clean TiN(100) versus amorphous SiO2 with a surface OH density of 4.1 per nm², initial uptake of tris(cyclopentadienyl)lanthanum with no inhibitor, precursor supplied at 10 Pa by transition-state theory on optB88-vdW//r2SCAN+rVV10 (no better than guessing on published processes) (remark: r2SCAN+rVV10 missed its lab check on sticking probabilities; first steps on ideal surfaces, not a film's selectivity; one patch of a glass that a learned potential made; the limits are for a further step that takes 1 s or no time; the slab has a lower form; this approach missed its lab check on selectivity; uptake on TiN(100) may be too high) -> lower limit of log10 of the uptake rate on TiN(100) over that on SiO2 (150 °C) -2.8, lower limit of log10 of the uptake rate on TiN(100) over that on SiO2 (250 °C) -3.2, lower limit of log10 of the uptake rate on TiN(100) over that on SiO2 (350 °C) -3.4, upper limit of log10 of the uptake rate on TiN(100) over that on SiO2 (150 °C) 0.0, upper limit of log10 of the uptake rate on TiN(100) over that on SiO2 (250 °C) 0.0, upper limit of log10 of the uptake rate on TiN(100) over that on SiO2 (350 °C) 0.0